Within r2SCAN+U, CoFeF6 (P21/c, monoclinic) is found to have an average volume per atom of 12.7 Å³ per atom. Within DFT-r2SCAN, Tc5SiB2 (I4/mcm, tetragonal) is found to have an average volume per atom of 11.8 Å³ per atom. Within r2SCANh, CrAs2O7 (P1) is found to have an average volume per atom of 11.8 Å³ per atom. NaCrSiO4 (P1, triclinic) was studied in DFT-PBE, where its average volume per atom equals 11.2 Å³ per atom. Within DFT-r2SCAN, CeOsB4 (Cmmm) is found to have an average volume per atom of 10.6 Å³ per atom. LiErS2 (R-3m, rhombohedral) was studied in r2SCAN+rVV10, where its average volume per atom equals 19.6 Å³ per atom. NiPdO2 (R-3m, rhombohedral) was studied in DFT-r2SCAN, where its average volume per atom equals 10.2 Å³ per atom. TiMnCu2Sn2 (P3m1, trigonal) was studied in DFT-r2SCAN, where its average volume per atom equals 17.3 Å³ per atom. VO(OH) (Pnma) was studied in r2SCAN+U, where its average volume per atom equals 8.8 Å³ per atom. Li2BaF4 (P4/nbm, tetragonal) was studied in DFT-r2SCAN, where its average volume per atom equals 14.6 Å³ per atom. LiYSi (P-62m, hexagonal) was studied in DFT-r2SCAN, where its average volume per atom equals 20.2 Å³ per atom. Within DFT-PBE, RbSnIO6 (P312, trigonal) is found to have an average volume per atom of 17.9 Å³ per atom. LaAg3F12 (Im-3) was studied in DFT-r2SCAN, where its average volume per atom equals 12.9 Å³ per atom. Ti3Cd (Pm-3m) was studied in DFT-r2SCAN, where its average volume per atom equals 18.3 Å³ per atom. Within DFT-r2SCAN, Ca2ScSi2 (P4/mbm, tetragonal) is found to have an average volume per atom of 23.9 Å³ per atom. TlFe4S5 (C2/m) was studied in DFT-r2SCAN, where its average volume per atom equals 24.2 Å³ per atom.